DFT results

Pb1 Se3(001) surface (P21/m), Se-terminated, with Pb beneath, from the bulk band edges by r2SCAN+rVV10 => ionization potential 4.84 eV
beta-Si3N4, tantalum interstitial by HSE06 => zero phonon line (hole capture at charge +1) 3.10 eV, relaxation energy (hole capture at charge +1) 0.65 eV, mean phonon energy (hole capture at charge +1) 84 meV, classical barrier to nonradiative capture (hole capture at charge +1) 2.32 eV, emission peak if radiative (hole capture at charge +1) 2.45 eV, emission width at 300 K (hole capture at charge +1) 0.57 eV
Sr2Zn2Sb2O (P63/mmc), (11-20) surface, ending in Sr2Zn2Sb2O over Sr2Zn2Sb2O by r2SCAN => surface energy 0.68 J/m²
Ca2 P2 Sr1 (P-3m1), substitutional oxygen impurity at the phosphorus site by r2SCAN+rVV10 with HSE06 band edges => emission width at 300 K (hole capture at charge 0) 0.45 eV
Co13 Ga3(011) surface (Amm2), Co2Ga2-terminated, with 4 Co beneath by r2SCAN => work function 4.35 eV
Mo0.35Pt0.65Se2 (P-3m1), random solid solution by r2SCAN+rVV10 => mixing energy 27.3 meV/atom, interaction parameter 0.360 eV per shared site, net spin moment 0.00 μB/atom, density 8.04 g/cm³, volume above Vegard's law 3.6 %
majindeite (Mg2Mo3O8), oxygen vacancy, site 2a: 0 0 0.08 by r2SCAN with HSE06 band edges (remark: further charges may be stable) => emission width at 300 K (electron capture at charge +1) 0.39 eV
In2 S3 Se1 Zn1 (P2/m) by r2SCAN+rVV10 => volume 23.8 Å³ per atom
antiperovskite Ca3SnO(110) surface (Pm-3m), terminated by half a plane of Ca, with CaSnO beneath by r2SCAN (remark: The ionisation energy lies outside the usual range, so it may be wrong) => outer atoms move out from slab middle (Ca) -0.38 Å
CaIn2F8 (C2/m), O on F's site, site 8j at 0.14 0.19 0.32 by HSE06 (remark: further charges may be stable) => transition level above valence band (0/-1) 4.00 eV, transition level below conduction band (0/-1) 2.90 eV
zinc-blende ZnSe, zinc-on-selenium antisite by r2SCAN with HSE06 band edges => unpaired electrons (charge +2) 0.00, unpaired electrons (charge +1) 1, unpaired electrons (charge 0) 0.00, unpaired electrons (charge -1) 1
Cs2 O4 W1(101) surface (Pnma), O-terminated, with O beneath by r2SCAN => surface energy 0.30 J/m²
Al2 Ga1 Sb3 (Cc), antimony vacancy, under growth conditions most conducive to the defect, on the 4a site at (0.12, 0.08, 0.37) by r2SCAN+rVV10 with HSE06 band edges (remark: further charges may be stable) => formation energy with Fermi level at valence band top (charge +3) 3.11 eV, formation energy with Fermi level at valence band top (charge +2) 3.05 eV, formation energy with Fermi level at valence band top (charge +1) 2.65 eV, formation energy with Fermi level at valence band top (charge 0) 3.04 eV, formation energy with Fermi level at valence band top (charge -1) 3.40 eV, formation energy with Fermi level at valence band top (charge -2) 4.54 eV
Pr1 Rh1 Si2(001) surface (Cmcm), Pr1 Rh1 Si2-terminated, with Pr1 Rh1 Si2 beneath by r2SCAN => surface energy 1.34 J/m²
C14H10HgN6S2(20-1) surface (C2/c), terminated by CNS (out of CHNS), with H (out of CH2), H (out of CH), half a plane of C, half a plane of C, Hg, HN, half a plane of C, half a plane of C, CHNS, C (out of CH), CH (out of CH2) and 2 N beneath, from the bulk band edges by HSE06 => electron affinity 4.06 eV
Rb3Tl2I5 (C2/m), Ba on Tl's site, in the growth that favours it most by r2SCAN+rVV10 with HSE06 band edges => formation energy with Fermi level in mid gap 0.19 eV